First-principles data

With CCSD(T) with measured sublimation enthalpies, we obtain for the deposition of Pt(s) from Pt(CH3)2(CO)2(g) and 1/2 CH3OH(g), releasing 5/2 CO(g) and 2 CH4(g) a reaction enthalpy at 298 K of -0.96 eV.